Simulation summary

| formula | case | theory | remark | result |
|---|---|---|---|---|
| the reaction Mo(cyclo[CCHCHCHCH])(Cp)* → Mo(Cp)* + cyclo[CCHCHCHCH]* on Mo(321) | - | r2SCAN+rVV10//rev-vdW-DF2 | this method puts whole depositions too far uphill | reaction energy E_rxn, non-interacting separate adsorbates -0.24 eV |
| Ge-terminated Si(001)-(2×1), clean apart from the reaction site, with Ge as the top atomic layer | reaction PH* → P* + H* (decomposition of an adsorbed fragment; the group's H moves to a surface Ge atom that is two bonds from its site) bridging the two atoms of one dimer (Ge and Ge), 2.36 nm² supercell | RPBE//r2SCAN+rVV10 | not checked against measurements | energy of reaction 0.40 eV |